DFT results

- In5SnSb3Te in P1, (03-1) surface: r2SCAN (remark: on the second side of (03−1), C next to In, H to In and Sb) r2SCAN CH4* dissociation barrier 2.18 eV, DFT-r2SCAN reaction barrier for CH4 dissociation starting from the free molecule and clean surface 2.083 eV, transition-state (TS) energy for CH4 splitting at the r2SCAN level 2.08 eV
- Hf2NiGe in P21/m, (10-1) surface: r2SCAN (remark: on (10−1), C next to Hf, H to Hf and Ni) r2SCAN CH4* dissociation barrier 0.73 eV, DFT-r2SCAN reaction barrier for CH4 dissociation starting from the free molecule and clean surface 0.517 eV, adsorption energy ΔE_ads of CH4 dissociated into neighboring fragments, calculated with r2SCAN -0.57 eV, transition-state (TS) energy for CH4 splitting at the r2SCAN level 0.52 eV
- inverse spinel Fe2NiO4 in Imma, orthorhombic, (110) facet: r2SCAN (remark: on (110), C next to Fe, H to Fe and O) r2SCAN CH4* dissociation barrier 0.83 eV, DFT-r2SCAN reaction barrier for CH4 dissociation starting from the free molecule and clean surface 0.725 eV, transition-state (TS) energy for CH4 splitting at the r2SCAN level 0.72 eV
- Dy2Ni3Si5 in Ibam, (101) surface: r2SCAN (remark: on (101), next to Ni) r2SCAN CH4* dissociation barrier 1.07 eV, DFT-r2SCAN reaction barrier for CH4 dissociation starting from the free molecule and clean surface 0.826 eV, transition-state (TS) energy for CH4 splitting at the r2SCAN level 0.83 eV
- Cl3La3Si in I4_132, cubic, (110) facet: r2SCAN (remark: on (110), C next to La, H to La and Si) r2SCAN CH4* dissociation barrier 1.10 eV, DFT-r2SCAN reaction barrier for CH4 dissociation starting from the free molecule and clean surface 0.854 eV, adsorption energy ΔE_ads of CH4 dissociated into neighboring fragments, calculated with r2SCAN 0.20 eV, transition-state (TS) energy for CH4 splitting at the r2SCAN level 0.85 eV
- Zr2CoCuSn2 in I-42d, (100) surface: r2SCAN (remark: on (100), next to Co) r2SCAN CH4* dissociation barrier 0.34 eV, transition-state (TS) energy for CH4 splitting at the r2SCAN level -0.07 eV
- Cu9NaSi3 in C2/m, monoclinic, (001) facet: r2SCAN (remark: on the Cu side of (001), next to Cu) r2SCAN CH4* dissociation barrier 1.28 eV, DFT-r2SCAN reaction barrier for CH4 dissociation starting from the free molecule and clean surface 1.161 eV, adsorption energy ΔE_ads of CH4 dissociated into neighboring fragments, calculated with r2SCAN 0.48 eV, transition-state (TS) energy for CH4 splitting at the r2SCAN level 1.16 eV
- Al2Ca5Sb6 in Pbam, orthorhombic, (041) facet: r2SCAN (remark: on (041), C next to Ca, H to Ca and Sb) r2SCAN CH4* dissociation barrier 1.55 eV, DFT-r2SCAN reaction barrier for CH4 dissociation starting from the free molecule and clean surface 1.341 eV, transition-state (TS) energy for CH4 splitting at the r2SCAN level 1.34 eV
- GeNbPt in Pnma, orthorhombic, (210) facet: r2SCAN (remark: on (210), C next to Nb, H to Nb and Pt) r2SCAN CH4* dissociation barrier 1.02 eV, DFT-r2SCAN reaction barrier for CH4 dissociation starting from the free molecule and clean surface 0.782 eV, transition-state (TS) energy for CH4 splitting at the r2SCAN level 0.78 eV
- AlZn3Zr2 in Pmm2, orthorhombic, (111) facet: r2SCAN (remark: on the Zn side of (111), C next to Zr, H to Zn and Zr) r2SCAN CH4* dissociation barrier 0.82 eV, DFT-r2SCAN reaction barrier for CH4 dissociation starting from the free molecule and clean surface 0.567 eV, adsorption energy ΔE_ads of CH4 dissociated into neighboring fragments, calculated with r2SCAN -0.24 eV, transition-state (TS) energy for CH4 splitting at the r2SCAN level 0.57 eV
- AsCdP in P4_32_12, tetragonal, (001) facet: r2SCAN (remark: on (001), C next to Cd, H to Cd and P) r2SCAN CH4* dissociation barrier 2.07 eV, DFT-r2SCAN reaction barrier for CH4 dissociation starting from the free molecule and clean surface 1.958 eV, transition-state (TS) energy for CH4 splitting at the r2SCAN level 1.96 eV
- Ag3GaLa4 in P4/mmm, tetragonal, (104) facet: r2SCAN (remark: on (104), C next to La, H to Ga and La) r2SCAN CH4* dissociation barrier 0.85 eV, DFT-r2SCAN reaction barrier for CH4 dissociation starting from the free molecule and clean surface 0.686 eV, adsorption energy ΔE_ads of CH4 dissociated into neighboring fragments, calculated with r2SCAN -0.12 eV, transition-state (TS) energy for CH4 splitting at the r2SCAN level 0.69 eV
- I3La3Pb in I4_132, cubic, (100) facet: r2SCAN (remark: on (100), C next to La, H to La and Pb) r2SCAN CH4* dissociation barrier 1.37 eV, DFT-r2SCAN reaction barrier for CH4 dissociation starting from the free molecule and clean surface 1.172 eV, transition-state (TS) energy for CH4 splitting at the r2SCAN level 1.17 eV
- Ge5Mg9 in P6_3/m, hexagonal, (11-23) facet: r2SCAN (remark: on (11−23), C next to Mg, H to Ge and Mg) r2SCAN CH4* dissociation barrier 1.34 eV, DFT-r2SCAN reaction barrier for CH4 dissociation starting from the free molecule and clean surface 1.252 eV, transition-state (TS) energy for CH4 splitting at the r2SCAN level 1.25 eV
- FeNiS4 in P2_1/c, monoclinic, (010) facet: r2SCAN (remark: on (010), C next to Fe, H to S) r2SCAN CH4* dissociation barrier 2.15 eV, DFT-r2SCAN reaction barrier for CH4 dissociation starting from the free molecule and clean surface 2.062 eV, adsorption energy ΔE_ads of CH4 dissociated into neighboring fragments, calculated with r2SCAN 1.34 eV, transition-state (TS) energy for CH4 splitting at the r2SCAN level 2.06 eV
- chalcopyrite As2GeMg, (110) facet: r2SCAN (remark: on (110), C next to Mg, H to As) r2SCAN CH4* dissociation barrier 1.76 eV, DFT-r2SCAN reaction barrier for CH4 dissociation starting from the free molecule and clean surface 1.62 eV, adsorption energy ΔE_ads of CH4 dissociated into neighboring fragments, calculated with r2SCAN 1.27 eV, transition-state (TS) energy for CH4 splitting at the r2SCAN level 1.62 eV
- AgGaSe4Zn2 in I-42m, tetragonal, (102) facet: r2SCAN (remark: on (102), C next to Ga, H to Se) r2SCAN CH4* dissociation barrier 1.76 eV, DFT-r2SCAN reaction barrier for CH4 dissociation starting from the free molecule and clean surface 1.663 eV, adsorption energy ΔE_ads of CH4 dissociated into neighboring fragments, calculated with r2SCAN 0.49 eV, transition-state (TS) energy for CH4 splitting at the r2SCAN level 1.66 eV
- B2LaRu2 in Fddd, orthorhombic, (111) facet: r2SCAN (remark: on (111), next to Ru) r2SCAN CH4* dissociation barrier 0.59 eV, DFT-r2SCAN reaction barrier for CH4 dissociation starting from the free molecule and clean surface 0.391 eV, transition-state (TS) energy for CH4 splitting at the r2SCAN level 0.39 eV
- AsGa, (110) facet: r2SCAN (remark: on (110), C next to Ga, H to As) r2SCAN CH4* dissociation barrier 1.82 eV, DFT-r2SCAN reaction barrier for CH4 dissociation starting from the free molecule and clean surface 1.736 eV, adsorption energy ΔE_ads of CH4 dissociated into neighboring fragments, calculated with r2SCAN 0.33 eV, transition-state (TS) energy for CH4 splitting at the r2SCAN level 1.74 eV
- Dy2Co2Ga in Immm, (001) surface: r2SCAN (remark: on (001), C next to Dy, H to Co and Dy) r2SCAN CH4* dissociation barrier 0.95 eV, DFT-r2SCAN reaction barrier for CH4 dissociation starting from the free molecule and clean surface 0.81 eV, adsorption energy ΔE_ads of CH4 dissociated into neighboring fragments, calculated with r2SCAN -0.89 eV, transition-state (TS) energy for CH4 splitting at the r2SCAN level 0.81 eV
- CoY2 in C2/m, monoclinic, (20-1) facet: r2SCAN (remark: on (20−1), next to Y) r2SCAN CH4* dissociation barrier 0.79 eV, DFT-r2SCAN reaction barrier for CH4 dissociation starting from the free molecule and clean surface 0.714 eV, transition-state (TS) energy for CH4 splitting at the r2SCAN level 0.71 eV
- MgIrIn4 in I4/mcm, (100) surface: r2SCAN (remark: on (100), next to Ir) r2SCAN CH4* dissociation barrier 1.56 eV, DFT-r2SCAN reaction barrier for CH4 dissociation starting from the free molecule and clean surface 1.455 eV, transition-state (TS) energy for CH4 splitting at the r2SCAN level 1.45 eV
- Fe7Ni2 in P-3m1, trigonal, (01-13) facet: r2SCAN (remark: on (01−13), next to Fe) r2SCAN CH4* dissociation barrier 0.98 eV, DFT-r2SCAN reaction barrier for CH4 dissociation starting from the free molecule and clean surface 0.923 eV, transition-state (TS) energy for CH4 splitting at the r2SCAN level 0.92 eV
- Ir2TaZn in I4/mmm, tetragonal, (112) facet: r2SCAN (remark: on (112), C next to Ta, H to Ir and Ta) r2SCAN CH4* dissociation barrier 0.81 eV, DFT-r2SCAN reaction barrier for CH4 dissociation starting from the free molecule and clean surface 0.602 eV, transition-state (TS) energy for CH4 splitting at the r2SCAN level 0.60 eV